Computed values

Calculations on rhombohedral LaAgIn₂ (space group R3m) (constrained to the SrAgIn₂ lattice) with optB88-vdW yield a D(E) averaged from about 0.2 eV below to about 0.2 eV above EF of 0.715 states/eV per atom and a Fermi-surface average of vF of 3.579 10⁵ m/s.

Calculations on Y2CuTe (space group R3m) with r²SCAN+SOC yield a ΔHf of -0.81 eV atom⁻¹.